[DFT-r2SCAN] TaMnNi (Imma) (remark: metallic, and in good metals electrons carry most of the heat): ratio of bulk modulus to shear modulus = 1.59, longitudinal elastic wave velocity (v_l) = 5.29 km/s, transverse speed of sound = 3.09 km/s, Debye velocity = 3.43 km/s, Debye temp. = 430 K, amorphous limit of the lattice thermal conductivity = 1.1 W m-1 K-1
[r2SCAN + SOC] calcium arsenide (Ca₃As₂) (R-3c): spin splitting of the valence band = 0.00 meV, valence-band spin-splitting constant = 0.00 eV Å, spin-orbit-induced spin splitting in the conduction band = 0.00 meV, SOC-induced spin-splitting parameter α (conduction band) = 0.00 eV Å
[r2SCAN+rVV10] C26H38N6S2 (P-1): principal component of the electric field gradient at the sulfur site = 21.7 ×10²¹ V/m², asymmetry parameter of the electric field gradient at S = 0.49, modulus of the sulfur nuclear quadrupole coupling e²Qq/h = 36.4 MHz, highest ν_NQR(S) = 18.9 MHz
[DFT-r2SCAN] Yb₂Te₄SO₁₄ (P-1): average atomic basin volume of ytterbium from Bader analysis = 12.1 Å³, average atomic basin volume of tellurium from Bader analysis = 18.2 Å³, average atomic basin volume of sulfur from Bader analysis = 3.5 Å³, average atomic basin volume of oxygen from Bader analysis = 14.1 Å³